DFT results

| compound | symmetry | theory | result |
|---|---|---|---|
| BaAg2AlS4 | I222 | r2SCAN+SOC | density of states within about 0.2 eV of the Fermi level 0.362 states/eV per atom |
| ScIrPtSn | I-4m2 | r2SCAN+rVV10 | density of states within about 0.2 eV of the Fermi level 0.196 states/eV per atom; mean Fermi velocity 3.554 10⁵ m/s |